{"compound": "Au5Ag2In6Sb2", "space_group": "P1", "system": "Pb_In center (site 4 of 6), 1 out of 12", "method": "r²SCAN+SOC", "remark": "doubtful: it includes the strain energy of another functional's geometry", "substitution energy E_sub [eV]": 0.56}